Simulation summary

According to DD-PBE0 on HSE06 geometries, the vacancy–Nb complex (v<sub>O</sub>–Nb<sub>Hf</sub>) in baddeleyite-type hafnia (charge -3, spin 1, on the O site with 3 Hf at a mean 2.08 Å, about C1 symmetry, nucleus: Hf with 6 O at 2.11 to 2.46 Å and 1 Nb at 2.78 Å, 2.78 Å from the atom with the most spin) (remark: hardly checked against measurements for such a metal; the ground state is unsure; the isotropic part lacks core polarization) has an isotropic ¹⁷⁷Hf hyperfine coupling a of 63.4 MHz and an axial ¹⁷⁷Hf hyperfine coupling b (A∥ = a + 2b) of 4.05 MHz.